DFT results

PET-OMat-S (machine-learned potential) gives IGZO (R3m) (uniaxial strain ∥ [0001]: -0.5%) a volume of 12.2 Å³ per atom. PET-OMat-S (machine-learned potential) gives ordered K1.5Na1.5Bi (P-6m2) a formation energy of -0.33 eV per atom. DFT-PBE predicts that Pb2Co2Nd (P4/nmm) has a volume of 21.5 Å³ per atom. MACE-MPA-0+D3(BJ) (machine-learned potential) gives ordered In0.5GaAl0.5O3 (R3) (-0.5% biaxial strain parallel to (0001)) an energy relative to the unstrained cell of 0.668 meV/atom and a mean in-plane stress, positive in tension of -2.138 GPa. DFT (LDA) predicts that TaCaO3 (I4/mcm) has a formation energy of -3.35 eV per atom. rVV10 gives AlBP2 (P3m1) a formation energy of 0.01 eV per atom. PBE+D3(BJ) gives Bi2AuAgK4 (C2/m) (+1% biaxial (100) strain at constant perpendicular cell length) a mean electron effective mass of 0.25 electron masses. PET-OMat-S (machine-learned potential) predicts that WGeSi (I4mm) (-2% biaxial strain in the (001) plane) has an energy relative to the unstrained cell of 16.38 meV/atom and a mean in-plane stress, positive in tension of -9.203 GPa. LAK gives a two-dimensional crystal of gallium telluride (lattice fixed to that of GaSe) an ionization potential of 4.75 eV. PBE+D3(BJ) predicts that ordered InSe0.25S0.75 (P1) has a volume of 23.9 Å³ per atom. MACE-MPA-0 (machine-learned potential) gives VTaLi2O6 (R3) (uniaxial strain ∥ [0001]: +3%) an energy relative to the unstrained cell of 5.076 meV/atom and a uniaxial stress, positive in tension of 5.264 GPa. HSE06@PBE predicts that Al4P3Sb (Cm) (+3.6% shear strain between [010] and [001]) has a calculated smallest direct gap of 1.369 eV. AM05+U gives ordered SrZr0.5Ti0.5O3 (P4mm) a volume of 13.3 Å³ per atom. PET-OMat-S (machine-learned potential) predicts that Mn3HgS2Te2 (P3m1) has a shear modulus (Hill average) of 11.98 GPa, a Young's modulus (Hill average) of 32.71 GPa, an elastic constant C11 of 55.46 GPa, an elastic constant C12 of 30.49 GPa, an elastic constant C13 of 32.07 GPa and an elastic constant C33 of 66.33 GPa. DFT-PBEsol predicts that CoMnK2F6 (P4/mmm) (uniaxial strain ∥ [100]: +1.6%) (remark: not the ground state) has a net magnetic moment of 0.77 μB per atom. DFT-PBE predicts that B6AlSb7 (Cm) (remark: doubtful: the gap is so narrow that the bands may be inverted) has a mean electron effective mass of 0.35 electron masses.